r2SCAN molecular dynamics run on dimerized Si(100) (2×1) with a single F chemisorbed on every dimer atom, one impact of a neutral 5 eV F atom, normal incidence, aim point 0.1 Å from the highest-lying Si, line–atom distances 0.59 Å (F, 1.5 Å above top) and 0.10 Å (Si, at top), 0 K slab, depth = distance below the highest host atom, negative when above (remark: one trajectory, not a mean) finished: nearest-neighbor distance of the projectile at t = 80.2 fs = 1.51 Å, nearest-neighbor distance of the projectile at t = 101.6 fs = 1.99 Å, nearest-neighbor distance of the projectile at t = 169.9 fs = 1.94 Å, nearest-neighbor distance of the projectile at t = 264 fs = 1.77 Å, nearest-neighbor distance of the projectile at t = 276.6 fs = 1.40 Å, nearest-neighbor distance of the projectile at t = 349.1 fs = 1.58 Å